| Crystal | Space group | Case | Theory | Remark | Formation energy with the Fermi level at midgap [eV] |
|---|---|---|---|---|---|
| AgPS | Pnma, #62 | point defect N_S, growth conditions most conducive to defect formation | r²SCAN with HSE06 band edges | - | 2.16 |
| AgGaTeSe | Cc, #9 | point defect Se_Te, growth conditions most conducive to defect formation | r²SCAN+rVV10 with HSE06 band edges | - | 0.04 |
| 2H-MoS2 | P63/mmc, #194 | point defect H_S, growth conditions most conducive to defect formation | r²SCAN+rVV10 with HSE06 band edges | - | 1.92 |
| BaY2O4 | Pnma, #62 | point defect V_Y, 4c site (0.07, 0.25, 0.39), most favorable growth conditions for this defect | r²SCAN with HSE06 band edges | further charges may be stable | 1.46 |
| AgCuZnSnTe4 | I-4 | Cu on Zn's site, in the growth that favours it most | r²SCAN+rVV10 with HSE06 band edges | - | 0.07 |
| K4BeP2 | R-3m, #166 | point defect S_P, growth conditions most conducive to defect formation | r²SCAN+rVV10 with HSE06 band edges | further charges may be stable | 0.48 |
| Ba2CaTe3 | P-3m1, #164 | point defect V_Te, 2d position, fractional coordinates 1/3, 2/3, 0.86, growth conditions that best promote this defect | r²SCAN+rVV10 with HSE06 band edges | further charges may be stable | -0.26 |
| alpha-Al2O3 | - | point defect Cl_O, growth conditions most conducive to defect formation | r²SCAN with HSE06 band edges | further charges may be stable | 3.11 |